## C3Nb4TaV (space group P3m1, trigonal)
HSE results
average DOS within approximately ±0.4 eV of the Fermi level: 0.279 states/eV per atom

## (001) Hf3InTi surface (space group Cmcm, orthorhombic), 6.5 Å film
GGA-PBEsol results
vacuum work function: 3.95 eV